At the r2SCAN + T-matrix and Boltzmann transport level, fluorine replacing carbon in 3C-SiC (F4̄3m, #216) (defect charge +1, F in a relaxed off-site position, scattering by free carriers excluded) (remark: this method missed its lab check on dopants that give free carriers; the defect's scattering is probably a little low; may not be converged in the phonon mesh; its structure depends on the supercell's size) shows a threshold defect concentration (lowering the lattice thermal conductivity at 300 K by 10%) of 2.8e+18 cm⁻³ and a threshold defect concentration (lowering the lattice thermal conductivity at 300 K by 50%) of 5.7e+19 cm⁻³.